DFT results

hafnium niobium phosphide (HfNbP2) [P-6m2, hexagonal], uniaxial strain ε = +0.75% along [1-100] | DFT (PBEsol) | DOS within ~0.2 eV of E_F: 0.428 states/eV per atom | total energy per atom referenced to zero strain: 0.502 meV atom⁻¹ | tension-positive uniaxial stress: 1.311 GPa
ScAg3C [Pm-3m] | DFT (PBE) | DOS within ~0.2 eV of E_F: 0.891 states/eV per atom
TiMoN2 [P4/mmm] | r2SCAN meta-GGA | DOS within ~0.2 eV of E_F: 0.564 states/eV per atom | mean magnitude of the group velocity on the Fermi surface: 5.414 10⁵ m/s
In4P3N [P-43m, cubic] | DFT-LDA (remark: doubtful) | DOS within ~0.2 eV of E_F: 0.042 states/eV per atom
Mn-Co-Pd compound MnCo2Pd5 [Pm, monoclinic] | r2SCAN meta-GGA | DOS within ~0.2 eV of E_F: 0.656 states/eV per atom | spin polarisation near the Fermi level: -59.58 % | largest atomic spin magnetic moment: 3.958 Bohr magnetons
zirconium copper zinc silicide (Zr2CuZnSi4) [P-4m2, tetragonal] | rSCAN | DOS within ~0.2 eV of E_F: 0.140 states/eV per atom
Nb-W compound NbW3 [Pm-3m, cubic] | DFT (PBEsol) | DOS within ~0.2 eV of E_F: 1.422 states/eV per atom | mean magnitude of the group velocity on the Fermi surface: 3.509 10⁵ m/s | ħω_p (directional average): 7.736 eV | orientation-averaged ρλ product: 4.620 10⁻¹⁶ Ω m²
face-centered cubic Ta | r2SCAN meta-GGA | DOS within ~0.2 eV of E_F: 1.108 states/eV per atom | mean magnitude of the group velocity on the Fermi surface: 5.802 10⁵ m/s
Ga3AsSb2 [P3m1, trigonal], +3% biaxial strain parallel to (0001), zero out-of-plane strain | DFT-LDA | DOS within ~0.2 eV of E_F: 0.044 states/eV per atom | total energy per atom referenced to zero strain: 19.58 meV atom⁻¹ | half-trace of the in-plane stress tensor (compression negative): 3.891 GPa
Fe2PtNi5 [P4/mmm], +0.5% uniaxial strain along [001] | DFT (PBEsol) | DOS within ~0.2 eV of E_F: 0.807 states/eV per atom | spin polarisation near the Fermi level: -59.91 % | largest atomic spin magnetic moment: 2.916 Bohr magnetons | total energy per atom referenced to zero strain: 0.132 meV atom⁻¹ | tension-positive uniaxial stress: 0.919 GPa
Au-Co-In compound Au2CoIn [P3m1, trigonal] | MS2 | DOS within ~0.2 eV of E_F: 0.414 states/eV per atom | mean magnitude of the group velocity on the Fermi surface: 4.963 10⁵ m/s | spin polarisation near the Fermi level: -38.20 % | largest atomic spin magnetic moment: 1.782 Bohr magnetons
ordered SnSi1.5Ge0.5C2 [P3m1, trigonal], -2.25% biaxial strain parallel to (0001), zero out-of-plane strain | DFT-LDA | DOS within ~0.2 eV of E_F: 0.143 states/eV per atom
VWSe4, sheet | r²SCAN+rVV10 | DOS within ~0.2 eV of E_F: 0.300 states/eV per atom | spin polarisation near the Fermi level: -34.46 % | largest atomic spin magnetic moment: 0.879 Bohr magnetons
ordered Hf0.25Ti0.75N [R-3m, rhombohedral], uniaxial strain ε = +2% along [0001] | SCAN | DOS within ~0.2 eV of E_F: 0.372 states/eV per atom
Ba2Ru2N3F3 [Fmm2] | SCAN | DOS within ~0.2 eV of E_F: 0.166 states/eV per atom
L12 Fe3Ga, uniaxial strain ε = +3% along [001] | DFT (PBE) | DOS within ~0.2 eV of E_F: 0.426 states/eV per atom | mean magnitude of the group velocity on the Fermi surface: 2.906 10⁵ m/s | spin polarisation near the Fermi level: -38.85 % | largest atomic spin magnetic moment: 2.394 Bohr magnetons [measured: unstrained Fe3Ga (Fm-3m): ordered moment 1.5 μB (for Fe, 298 K, site A)]
vanadium tantalum niobium carbide (VTaNbC3) [P3m1, trigonal] | r2SCAN meta-GGA | DOS within ~0.2 eV of E_F: 0.398 states/eV per atom
In3GaTe3Se [Immm] | r²SCAN+rVV10 | DOS within ~0.2 eV of E_F: 0.395 states/eV per atom
V-Ru-Fe compound V2RuFe [P4/mmm, tetragonal] | r2SCAN meta-GGA | DOS within ~0.2 eV of E_F: 0.936 states/eV per atom | mean magnitude of the group velocity on the Fermi surface: 2.674 10⁵ m/s | spin polarisation near the Fermi level: 26.79 % | largest atomic spin magnetic moment: 2.004 Bohr magnetons
copper zinc oxide (Cu3Zn2O5) [R-3m, rhombohedral] | DFT-LDA | DOS within ~0.2 eV of E_F: 0.782 states/eV per atom | largest atomic spin magnetic moment: 0.000 Bohr magnetons
WGeSi [I4mm, tetragonal], under biaxial strain of -3% in the (001) plane | DFT (PBE) | DOS within ~0.2 eV of E_F: 0.214 states/eV per atom | mean magnitude of the group velocity on the Fermi surface: 4.949 10⁵ m/s | total energy per atom referenced to zero strain: 39.69 meV atom⁻¹ | half-trace of the in-plane stress tensor (compression negative): -15.15 GPa
titanium tantalum vanadium carbide (Ti2TaVC4) [C2/m, monoclinic], under biaxial strain of -1.5% in the (001) plane | DFT (PBE) | DOS within ~0.2 eV of E_F: 0.352 states/eV per atom
Li2FeCoO4 [P2/m] | DFT (PBEsol) (remark: doubtful) | DOS within ~0.2 eV of E_F: 0.374 states/eV per atom | spin polarisation near the Fermi level: -4.63 % | relative energy E_rel (reference: C2/m structure): 7.28 meV atom⁻¹
zirconium tungsten hafnium selenide (Zr2WHfSe8), 2D form | rSCAN (remark: doubtful: the average over energy may be far from the value at the Fermi level itself, and can even change the other way) | DOS within ~0.2 eV of E_F: 0.520 states/eV per atom
HfSeTe [P3m1, trigonal] | LAK | DOS within ~0.2 eV of E_F: 0.121 states/eV per atom
TiWS3Se [P3m1, trigonal] | PBE+D3(BJ) | DOS within ~0.2 eV of E_F: 0.278 states/eV per atom
Ag3Bi3AuSb [Pmm2] | r2SCAN meta-GGA | DOS within ~0.2 eV of E_F: 0.331 states/eV per atom
HfMoCP [P3m1, trigonal] | r2SCAN meta-GGA | DOS within ~0.2 eV of E_F: 0.420 states/eV per atom | mean magnitude of the group velocity on the Fermi surface: 3.361 10⁵ m/s
Si2CGe [P-4m2, tetragonal], under biaxial strain of +1% in the (001) plane | PBE+D3(BJ) | DOS within ~0.2 eV of E_F: 0.179 states/eV per atom | total energy per atom referenced to zero strain: 1.931 meV atom⁻¹ | half-trace of the in-plane stress tensor (compression negative): 1.946 GPa
L12 Ag3Au | DFT (PBEsol) | DOS within ~0.2 eV of E_F: 0.276 states/eV per atom
Fe-Co-Ni compound Fe4Co3Ni [P4/mmm, tetragonal], ε = +1.5% along [110], all other strain components zero | WC | DOS within ~0.2 eV of E_F: 1.057 states/eV per atom | spin polarisation near the Fermi level: -71.40 % | largest atomic spin magnetic moment: 2.802 Bohr magnetons
bcc Fe | optB86b-vdW | DOS within ~0.2 eV of E_F: 0.976 states/eV per atom | mean magnitude of the group velocity on the Fermi surface: 4.052 10⁵ m/s | spin polarisation near the Fermi level: 44.90 % | G_Hill: 96.19 GPa | E_Hill: 250.8 GPa | C11: 309.5 GPa [measured: shear modulus 80 GPa (99.9+% purity), Young's modulus 207 GPa (ingot iron), C11 237 GPa (α, single crystal)]